Computed values

According to SevenNet-l3i5 (machine-learned potential), C5 Si6 Sn1 (space group #157) has a ΔEf of 0.3 eV per atom.
At the r2SCAN level, a neutral vacancy on the Ga sublattice (VGa) (site 3 of 4) in Al1 As1 Ga2 Sb2 (space group #8) (supercell size: 36 atoms) (remark: doubtful) shows a total magnetization of the cell of 0.250 μ_B and a maximum atom-resolved spin moment of 0.042 μ_B.
At the PBE level, Nb on the Ta site (NbTa) in Mo1 S2 Ta1 Te2 (space group #187) (1 out of 4) shows a density of states within about 0.4 eV of the Fermi energy of 0.536 states/eV per atom.
According to MACE-MPA-0 (machine-learned potential), a neutral Zn-on-Mg antisite in MgCdZnTe3 (space group P3m1) (24-atom cell, from the pure elements) has a formation enthalpy of 0.8 eV.